Computed values

Formula  Space group  System  Theory  Remark  Result
Cd₃Cu₃S₂Se₄  No. 164  -  DFT (LDA)  doubtful  density of states within about 0.4 eV of the Fermi energy 0.361 states/eV per atom
BaSr₂InO  No. 123  -  DFT (PBEsol)  -  density of states within about 0.4 eV of the Fermi energy 0.653 states/eV per atom
Sc₂Ru₃Sn  No. 12  -  r2SCAN+rVV10  -  density of states within about 0.4 eV of the Fermi energy 0.736 states/eV per atom
PbSi₇C₂Ge₆  No. 44  +0.8% uniaxial strain along [001]  BEEF-vdW  -  density of states within about 0.4 eV of the Fermi energy 0.212 states/eV per atom
La₃YSc₄Sb₄  No. 107  +5.4% shear strain between [001] and [100]  hybrid DFT (HSE06)  -  density of states within about 0.4 eV of the Fermi energy 0.686 states/eV per atom; energy relative to the unstrained structure 9.285 meV/atom; shear stress τ 1.988 GPa
Cr₃Pd₂  No. 69  -  PBEsol+SOC  -  density of states within about 0.4 eV of the Fermi energy 1.077 states/eV per atom
GdIr₂Si₂  No. 139  -  hybrid DFT (HSE06)  -  density of states within about 0.4 eV of the Fermi energy 0.245 states/eV per atom; maximum spin magnetic moment on a single atom 7.143 Bohr magnetons
TaV₅Sn₆  No. 71  -  WC  -  density of states within about 0.4 eV of the Fermi energy 0.757 states/eV per atom
TiC  I4/mmm  -  BEEF-vdW  -  density of states within about 0.4 eV of the Fermi energy 0.162 states/eV per atom
Ti₆PdPt  No. 200  -  hybrid DFT (HSE06)  -  density of states within about 0.4 eV of the Fermi energy 0.846 states/eV per atom; Voigt–Reuss–Hill shear modulus 50.66 GPa; Young's modulus (Voigt–Reuss–Hill average) 137.7 GPa; formation energy referenced to the Pm3̄n phases of Ti₃Pt and Ti₃Pd 1.954 meV/atom; isotropic Poisson ratio (VRH) 0.359; aggregate compressional wave velocity V_P 5.464 km s⁻¹
TaRuN₂  No. 150  -  SG4  -  density of states within about 0.4 eV of the Fermi energy 0.552 states/eV per atom
LaSn₂Sb  No. 123  -  hybrid DFT (HSE06)  -  density of states within about 0.4 eV of the Fermi energy 0.477 states/eV per atom